Formula	Symmetry	Case	Method	Remark	E_vac − E_VBM [eV]	experiment
orthorhombic tridymite (SiO₂)	No. 20	(110) surface plane, 13.2 Å slab	PBE	-	6.51	SiO2 (amorphous): ionisation energy 9.4 eV
CsCl-type CsBr(110)	No. 221	15.0 Å slab	HSE06@PBE	-	6.05	CsBr (Pm-3m): ionisation energy 7.29 eV (photoelectric threshold)
ordered Sn₀.₅Ge₀.₅Sb₂Se₄	-	ultrathin sheet	HSE06	-	5.36	-
rocksalt ScN(001)	-	9.0 Å slab	PBE+D2	-	3.54	-
wurtzite CdSe(101̄0)	-	11.4 Å slab	HSE06+D3(BJ)	-	6.26	CdSe (wurtzite, P63mc): ionisation energy 6.62 eV (photothreshold)
GaPO4	I-4	(100) surface, 7.4 Å film	PBEsol	-	8.58	-
beta-GaAlO3	C2/m	(100) surface, 17.7 Å film	PBE+D3(BJ)	-	6.84	-
InGaO₃ II(101̄0)	-	5.7 Å slab	LDA	-	6.65	-
Pt3SeS5	R3	sheet, 1 layer	optB88-vdW	doubtful	6.51	-
K₂NaCl₃(112̄0)	No. 164	8.6 Å slab	HSE06@PBE	-	7.02	-
NaBiTe₂(112̄0)	No. 160	10.5 Å slab	r2SCAN	-	5.13	-
Janus SnSSe	P3m1	sheet, 2 layers	PBE+D3(BJ)	doubtful	6.34	-
Pb₂SeSO₆	-	ultrathin sheet	HSEsol	doubtful	6.72	-
ScCu₂AlO₄(112̄0)	No. 164	4.5 Å slab	LDA	-	4.52	-
ordered AlSe₀.₅S₀.₅	No. 186	ultrathin sheet, 1-layer slab	PBEsol+D3(BJ)	doubtful	6.12	-
CdZnS2	R3m	(11-20) surface, 6.0 Å film	PBEsol	-	5.99	-